When Pt2TiO6 (Pnnm) is calculated with Boltzmann equation in r2SCAN+U, the relative contribution of phonon coherences to the lattice thermal conductivity at 300 K (BTE, r2SCAN+U) is 2.22 %, the lattice thermal conductivity anisotropy κ_max/κ_min at 300 K (r2SCAN+U, BTE) is 2.96, the lowest directional κL at 300 K (r2SCAN+U, phonon BTE) is 13.95 W/m·K, the mean phonon Γ/ω at 300 K (r2SCAN+U BTE) is 1.69 % and the average lattice thermal conductivity at 300 K from the Boltzmann transport equation with r2SCAN+U is 24.07 W/m·K.